Computed values

r²SCAN gives Rb2O2H2SeCl4 (Cmc21) an enthalpy of formation of -1.3 eV per atom. r²SCAN gives Li3AsSe4 (Pmn21) an electric field gradient (EFG) Vzz at arsenic nuclei of 0.55 ×10²¹ V/m², an As quadrupolar asymmetry parameter ηQ of 0.98, an absolute value of eQV_zz/h at the arsenic nucleus of 4.11 MHz and a highest As NQR frequency of 2.36 MHz. r²SCAN predicts that Sr5Si2N6 (C2/m) has an occupation n_3p per Si atom of 1.1, an occupied Si 3p band centre relative to the VBM of -3.56 eV, an occupation n_2p per N atom of 4.7 and an occupied N 2p band centre relative to the VBM of -1.90 eV. r²SCAN with spin–orbit coupling predicts that ordered Sr3As0.5P1.5 (P21/c) has a spin splitting of the valence band of 0.00 meV, a spin-splitting parameter α of the valence band of 0.00 eV Å, a conduction-band spin splitting Δc of 0.00 meV and a SOC-induced spin-splitting parameter α (conduction band) of 0.00 eV Å. r²SCAN+rVV10 predicts that Sr2NiZn (R3m) has an electric field gradient (EFG) Vzz at nickel nuclei of 2.59 ×10²¹ V/m², a Ni quadrupolar asymmetry parameter ηQ of 0.00, an absolute value of eQV_zz/h at the nickel nucleus of 10.1 MHz, a highest Ni NQR frequency of 5.06 MHz, an electric field gradient (EFG) Vzz at zinc nuclei of 6.30 ×10²¹ V/m² and a Zn quadrupolar asymmetry parameter ηQ of 0.00. r²SCAN+rVV10 predicts that K5BaI6 (C2/m) has an occupation n_3p per K atom of 0.2, an occupation n_5p per Ba atom of 5.9, an occupied Ba 5p band centre relative to EF of -16.22 eV, an occupation n_5p per I atom of 5.7 and an occupied I 5p band centre relative to EF of -5.63 eV. r²SCAN predicts that Y6Rh5Cu (Cmmm) has an avg. Bader vol. (Y) of 14.8 Å³, an avg. Bader vol. (Rh) of 26.1 Å³ and an avg. Bader vol. (Cu) of 21.4 Å³. r²SCAN gives Sr3Pt2P4 (C2/m) an elastic stiffness constant C46 of -6.9 GPa.